formula & space group & system & theory & G (small strain) [GPa] \\
\hline
NiGe & Pnma, No. 62 & MnP-type, b < a < c, (010)[100] shear, all other stress components relaxed & r²SCAN & 118 \\
Ag & Fm3̄m, No. 225 & fully relaxed (111)[1̄1̄2] shear deformation & r²SCAN & 18.3 \\